According to PBE, W substituting for Ta (next to 6 C) in TaMoCN [P3m1] (1 in 8) has a substitutional energy of 0.47 eV.
At the PET-OMat-S (machine-learned potential) level, the Cr_Pt defect in SnPtS₄ [P3m1] (1 in 4) (remark: doubtful: it includes the strain energy of another functional's geometry) shows a substitutional energy of 0.12 eV.
At the PBE level, the F_O defect in zirconium dioxide [Ccce] (under -3.6% of biaxial strain in the (110) plane, 1 in 16) shows a substitutional energy of 1.57 eV.
At the PET-OMat-S (machine-learned potential) level, the Sn_Sb defect in In₃P₂Sb [P3m1] (1 in 4) shows a substitutional energy of 0.50 eV.
According to rev-vdW-DF2, the In_Sb defect (site 2 of 2) in PtBiSb [R3] (1 in 8) (remark: doubtful: it includes the strain energy of another functional's geometry) has a substitutional energy of 0.40 eV.
According to r2SCAN+D3(BJ), P substituting for Se (site 4 of 7) in Sn4SSe7 [Pm] (1 in 14) has a substitutional energy of 2.09 eV.
According to SevenNet-l3i5 (machine-learned potential), the S_Se defect in ZrTiCSe [R3m] (1 in 7) has a substitutional energy of -0.64 eV.
At the SevenNet-l3i5+D3(BJ) (machine-learned potential) level, Br substituting for Se (next to 3 Mo) in Mo3WS4Se4 [R3m] (1 in 8) shows a substitutional energy of 0.23 eV.
According to PBE+D3(BJ), the P_Te defect (site 1 of 4) in MoTe₄Br [P1̄] (1 in 16) has a substitutional energy of 0.86 eV.
According to revPBE+D3(BJ), the As_Te defect in wurtzite cadmium telluride (1 in 18) (remark: doubtful: it includes the strain energy of another functional's geometry) has a substitutional energy of 1.45 eV.
At the r2SCAN level, the Sn_P defect (site 1 of 2) in Al₃InGa₂P₃As₃ [Cm] (1 in 9) (remark: doubtful: it includes the strain energy of another functional's geometry) shows a substitutional energy of 2.52 eV.
According to MACE-MPA-0 (machine-learned potential), Br substituting for Se (site 1 of 2) in α-AuSe [C2/m] (1 in 12) (remark: doubtful: it includes the strain energy of another functional's geometry) has a substitutional energy of 0.06 eV.